Computed values

Task: estimate the HSE06 on r2SCAN geometries result for an O atom (bonded to 2 In and 2 Zn; 3.46 Å from the defect) at interstitial H (charge +1; as a hydroxyl; nearest metals Zn at 2.2 Å, Zn at 2.5 Å, Zn at 2.5 Å, In at 2.7 Å and Zn at 3.1 Å) in amorphous In-Ga-Zn oxide (In:Ga:Zn = 1:1:2) (remark: such values missed their lab check; a learned potential made the glass).
Answer: C_Q (e²qQ/h) of ¹⁷O 2.75 MHz

Task: estimate the r2SCAN+rVV10 result for a single Ru adatom on the Mo(110) surface whose outermost layer is one-quarter Ag (remark: this method missed its lab check on metal adatoms; the adatom is metastable, as it's lower once it enters or rearranges the surface; the added element's arrangement is assumed).
Answer: atomic adsorption energy with respect to the isolated atom (negative means binding) -6.182 eV

Task: estimate the HSE06 result for N on the O site (N_O) in orthorhombic ZrO2 (space group Pca21, no. 29) (on the 4a site with 3 Zr + 1 O neighbours at a mean 2.23 Å) (remark: a charge may not be stable; the host's gap may be too narrow; not checked against measurements).
Answer: (0/-) CTL above the VBM 2.17 eV and (0/-) CTL below the CBM 3.36 eV

Q: What does rev-vdW-DF2 on r2SCAN+rVV10 geometries give for individual Cu atom on a free-standing 1H-MoTe2 monolayer in which O occupies one Te site of the upper Te plane (remark: the same calculation in r2SCAN+rVV10 missed its lab check)?
A: The binding energy at the global-minimum site with respect to the free atom, positive if bound is 1.37 eV, the transition-state energy relative to the isolated atom, for passage through the sheet is -0.55 eV, the energy of the most strongly bound site measured from the adatom state on the pristine sheet is -0.07 eV and the transition-state energy for passing through the sheet, relative to an adatom on the pristine sheet is 0.75 eV.

Q: What does PBEsol on r2SCAN geometries give for vacancy-mediated migration of Al in orthorhombic NiSi (space group Pnma, no. 62) (on Si's site, paired with a vacancy of Si, axes b < a < c) (remark: the same calculation in r2SCAN missed its lab check; an upper bound)?
A: The diffusion activation energy at constant vacancy concentration is 1.49 eV.

Task: estimate the scalar-relativistic r2SCAN result for an isolated pair of neutral Al and K atoms (lowest electronic state found).
Answer: energy gap between the two lowest electronic configurations found at 0.125 Å 0.02 eV, energy gap between the two lowest electronic configurations found at 0.15 Å 0.11 eV, energy gap between the two lowest electronic configurations found at 0.45 Å 0.08 eV, energy gap between the two lowest electronic configurations found at 0.5 Å 0.71 eV, energy gap between the two lowest electronic configurations found at 0.6 Å 0.87 eV and energy gap between the two lowest electronic configurations found at 0.7 Å 0.74 eV

Q: What does B2GP-PLYP-D3(BJ)//ωB97X-D3(BJ) give for the gas-phase dissociative ionization e⁻ + SnCl2(OiPr) → SnCl2 + OiPr⁺ (rearranged) + 2 e⁻ (remark: not checked against measurements)?
A: The thermochemical threshold Eth(0 K) is 7.01 eV.

Task: estimate the r2SCAN+rVV10 result for (dimethylamino)trimethylsilane adsorbed on amorphous Al2O3 film surface with an areal OH density of 7.2/nm² (1.11 nm² cell) (remark: one patch of a glass that a learned potential made; the slab has a lower form).
Answer: shortest N–Al distance between the molecule and the surface (N in the molecule, Al in the surface) 2.11 Å, Δd_max(Si–N)/d0 upon adsorption 6 % and Bader charge of the adsorbate 0.01 e

Task: estimate the r2SCAN with HSE06 band edges result for the C interstitial (C_i) in AlAs (remark: a lower state may be missing).
Answer: highest stable charge state 1 e and lowest stable defect charge state -2 e

Q: What does PBE0-D3(BJ)//ωB97X-D3(BJ) give for gaseous SnHCl (name: chlorohydridotin) (remark: not checked against measurements)?
A: The first vertical ionization energy is 9.20 eV, the AIE (cation rearranges) is 8.50 eV, the vertical electron affinity EA_v is 1.30 eV, the adiabatic EA is 1.45 eV and the first VDE of the corresponding monoanion is 1.52 eV.

Task: estimate the HSE06 (partly with r2SCAN force constants) + T-matrix and Boltzmann transport result for In on Al's site in AlSb (space group F-43m) (neutral, 1e20 defects/cm³) (remark: the same calculation in r2SCAN missed its lab check).
Answer: average phonon-defect scattering rate at 0.5 THz 0.041 ns⁻¹, average phonon-defect scattering rate at 1 THz 1.5 ns⁻¹, average phonon-defect scattering rate at 1.5 THz 75 ns⁻¹, average phonon-defect scattering rate at 2 THz 51 ns⁻¹ and average phonon-defect scattering rate at 3 THz 27 ns⁻¹

Task: estimate the ωB97M-V//ωB97X-D3(BJ) result for gaseous Zr(vinyl)(OMe)3 (name: trimethoxo(vinyl)zirconium) (remark: not checked against measurements; the ion is at best metastable).
Answer: adiabatic EA -0.31 eV and first VDE of the corresponding monoanion 0.69 eV

Task: estimate the r2SCAN+rVV10 result for the reaction N-H* + Si(nPr)Cl3 → N-Si(nPr)Cl2* + HCl (first ligand exchange) on β-Si3N4(0001) with 6.0 NH2 and 6.0 NH per nm² (1.50 nm² cell) (remark: this method missed its lab check on barriers; other bonds change too).
Answer: Eb,rev referenced to the adsorbed products 1.21 eV and energetic span of the reaction path, desorption included (largest rise from any state to a later one) 1.05 eV

Task: estimate the PBEsol result for SrZrO3 crystallized in a perovskite lattice ((001) film at +2% biaxial strain, space group Pnma, pseudocubic axes a ≤ b, single domain at 0 K and fixed strain) (remark: not checked against measurements).
Answer: cross-plane relative permittivity εr from the D–E chord between ±1 MV/cm 34.6, through-thickness polarization induced by a 1 MV/cm field 2.97 μC/cm² and stored energy density at an out-of-plane field of 1 MV/cm 1.49 J/cm³

Q: What does HSE06 give for N-doped amorphous In-Ga-O (one N_O, In:Ga = 1:1) (at an O site originally bonded to Ga at 1.98 Å, Ga at 2.04 Å, In at 2.16 Å, In at 2.54 Å) (remark: a learned potential made the glass; not checked against measurements, and a related check on crystals missed; one site in one model)?
A: The (+/-) CTL above the VBM is 1.75 eV.

Task: estimate the r²SCAN result for Au on C's site in 4H-SiC (space group P63mc) (on the 2b site with 4 Si neighbours at a mean 1.88 Å) (remark: this charge state isn't settled).
Answer: net atomic charge of Au from Bader analysis, defect charge state +1 -1.78 e and net atomic charge of Au from Bader analysis, defect charge state -1 -2.33 e

Task: estimate the PBEsol result for Gd-substituted polar orthorhombic Hf0.5Zr0.5O2 with Gd on 6.25% of cation sites and 1.56% of the O sites vacant to compensate it ((001) film at -3% biaxial strain, one quasi-random Hf15Zr15Gd2O63 cell) (remark: not checked against measurements; 4f levels left out).
Answer: computed band gap Eg (counting any defect levels) 3.36 eV

Q: What does optB88-vdW//r2SCAN+rVV10 give for HfCl4 adsorbed on a full inhibitor layer of 1-hexene (bound by BuCHCH2 → C6H11* + ½ H2; 3.4 per nm²) on bare W(110) (1.48 nm² cell) (remark: not checked against measurements)?
A: The molecular adsorption energy (negative if bound) is -0.66 eV.

Q: What does harmonic transition-state theory on rev-vdW-DF2 give for breakdown of CH2C(C)CH already adsorbed on ruthenium (10-11) into CH2CC* and CH* (remark: this method missed its lab check on barriers)?
A: The log10(k1/s⁻¹), forward step, T = 200 °C is 6.6, the log10(k1/s⁻¹), forward step, T = 300 °C is 7.8, the log10(k1/s⁻¹), forward step, T = 400 °C is 8.6 and the log10 of the reverse rate constant in s⁻¹ at 300 °C, per site at unit coverages is -0.2.

Q: What does r²SCAN give for regular O atom near the a-Al2O3/a-In3GaZn2O8 interface (2.8 Å into the amorphous In3GaZn2O8 from interface 2, total charge +1, reaction: O-H → H on another O, sought towards the channel's middle) (remark: one path at one site in one model; only H's modes are counted; not checked against measurements)?
A: The forward-barrier shift from zero-point motion with hydrogen is -0.136 eV, the ZPE correction to the forward barrier (D) is -0.096 eV, the zero-point correction to the reverse barrier with hydrogen is -0.138 eV, the ΔZPE of the reverse barrier with deuterium is -0.098 eV, the zero-point energy of the products minus that of the reactants, with hydrogen is 0.002 eV and the change in reaction energy due to zero-point energy, deuterated is 0.001 eV.

Q: What does r²SCAN give for monoclinic (P21/c) HfO2 with Sc on 6.25% of the cation sites and W on 3.12% of the cation sites (stress-free, one quasi-random Hf29Sc2WO64 cell)?
A: The mean static relative permittivity at constant strain is 18.2, the smallest principal static relative permittivity, strain-clamped is 14.8, the middle eigenvalue of the static dielectric tensor at fixed strain is 18.9 and the maximum principal static dielectric constant, strain-clamped is 20.9.

Q: What does RPBE//rev-vdW-DF2 give for CH3C(C)O* → CH3CO* + C* on Ir(111) (remark: not checked against measurements)?
A: The ΔrE for separately adsorbed species is 0.12 eV.

Q: What does r2SCAN+rVV10 give for Sr-site co-substituted SrTiO3 perovskite (1 Bi + 1 Na, 4-f.u. cell) (lowest arrangement found, stress-free, space group Pm, pseudocubic axes a ≤ b ≤ c) (remark: this method missed its lab check; the cell is polar, so this may be a frozen ferroelectric's response; omits the quantum motion that keeps real SrTiO3 non-polar)?
A: The frequency of the soft mode polarized along a is 80 cm⁻¹, the soft-mode frequency along the b axis is 112 cm⁻¹, the ω_soft (E ∥ c) is 49 cm⁻¹, the proportion of the ionic dielectric response along a arising from the soft phonon is 0.22, the fraction of the b-axis ionic permittivity due to the soft mode is 0.14 and the c-axis soft-mode contribution normalized to the c-axis ionic dielectric constant is 0.14.

Task: estimate the rev-vdW-DF2 result for the Al[CH3CH(CH2)CH3]2Cl adsorbate on the Al-terminated Al3Ti(110) slab (remark: this method missed its lab check on binding energies; some starts fell apart, so it may be short-lived).
Answer: harmonic free energy of adsorption at 10 Pa and 200 °C -0.01 eV, harmonic free energy of adsorption at 10 Pa and 300 °C 0.29 eV and harmonic free energy of adsorption at 10 Pa and 400 °C 0.59 eV

Task: estimate the ωB97X-D3(BJ) result for gaseous WF3Cl (name: chlorotrifluorotungsten) (remark: a ground state's spin is unsure).
Answer: maximum F–W–F valence angle 158 degrees

Q: What does LAK on r2SCAN geometries give for an O atom (bonded to 3 In; 3.55 Å from the defect) at an O vacancy (charge 0; the missing O was bonded to 1 In and 3 Ga; nearest metals In at 1.8 Å, Ga at 2.0 Å, Ga at 2.3 Å, Ga at 2.3 Å and Zn at 3.5 Å) in amorphous oxide with a metal composition of In:Ga:Zn = 2:3:1 (remark: such values missed their lab check; a learned potential made the glass)?
A: The C_Q (e²qQ/h) of ¹⁷O is 4.76 MHz.

Q: What does r2SCAN+rVV10 give for the reaction butanal → butanal* (bound by its C and its O) on amorphous TiO2 film surface with an areal OH density of 4.1/nm² (1.46 nm² cell) (remark: one patch of a glass that a learned potential made)?
A: The Bader charge of the reacting Ti atom at the transition state is 2.37 e and the Bader charge of the reacting C atom at the transition state is 1.01 e.

Task: estimate the HSE06 on r2SCAN geometries result for an O atom (bonded to 1 In and 2 Ga; 4.00 Å from the defect) at interstitial H (charge +1; as a hydroxyl; nearest metals Zn at 2.5 Å, Ga at 2.5 Å, Zn at 2.5 Å, Ga at 2.7 Å and Zn at 3.0 Å) in amorphous InGaZnO4 of low density (5.53 g/cm³) (remark: such values missed their lab check; a learned potential made the glass).
Answer: C_Q (e²qQ/h) of ¹⁷O 5.14 MHz

Q: What does PBEsol ΔSCF on r2SCAN+rVV10 geometries give for a C atom (bonded to H, O and 2 C) of intact adsorbed iPrOH on clean RuAl(110) surface (coverage 1.00 per nm²) (remark: its lab check passed, but had no case like this)?
A: The carbon 1s electron binding energy below the Fermi level after calibration against a single experimental peak is 286.76 eV.

Q: What does HSE06 ΔSCF on r2SCAN geometries give for an In atom (with a share of the trapped electrons; neighbours O at 2.05, 2.16, 2.20, 2.31 and 2.42 Å; nearest metal Zn at 2.98 Å; 2.14 Å from the defect) at an O vacancy holding one H (charge -1; as H on metal; the missing O was bonded to 1 In, 1 Ga and 2 Zn; nearest metals In at 1.4 Å, In at 2.1 Å, In at 2.1 Å, Zn at 3.0 Å and Ga at 3.4 Å) in amorphous oxide with a metal composition of In:Ga:Zn = 4:2:3 (remark: not checked against measurements; a learned potential made the glass; metals trap two of the electrons, and in HSE06 such forms are almost never as stable as charge +1; without the cell's charged background, about 0.2 eV higher per unit of positive charge)?
A: The ΔBE(In 3d) relative to the In mean in the defect-free film is -0.52 eV.

Task: estimate the RPBE on r2SCAN+rVV10 geometries result for a shorted capacitor of wurtzite Al0.67Sc0.33N (0001) between N-ended TiN(111) electrodes (8 cation planes thick, ordered alloy with zigzag chains of the rarer cation, rock-salt TiN strained to fit the film, abrupt single-domain model) (remark: the same calculation in HSE06 missed its lab check; the electrode is strained by up to 5.6%).
Answer: electron injection barrier at the electrode from which the polarization points away 2.24 eV, EC − EF at the interface that the polarisation points towards 2.25 eV, hole Schottky barrier height with polarization pointing away from the interface 0.69 eV and hole Schottky barrier height with polarization pointing toward the interface 0.69 eV

Task: estimate the rev-vdW-DF2 result for the reaction CoH* → Co* + H* on the Co/Si-terminated CoSi(100) surface (remark: this method puts whole depositions too far uphill).
Answer: ΔrE for separately adsorbed species 0.42 eV